First-principles data

When intermetallic LaScIn2 in P4/mmm, No. 123 is calculated with r²SCAN, the number of 5s electrons per indium atom in filled states is 1.2, the band center ε_5s − EF of occupied In states is -5.67 eV, the number of 5p electrons per indium atom in filled states is 2.2 and the band center ε_5p − EF of occupied In states is -2.11 eV.